InSH (Pm, no. 6)
functional: HSE06+D3(BJ)
calculated energy gap: 2.64 eV

BaZrPd<sub>2</sub>Sb<sub>2</sub> (P-3m1, no. 164), +3% isotropic strain within the (0001) plane
functional: WC
electronic density of states near the Fermi level (within about 0.2 eV): 0.578 states/eV per atom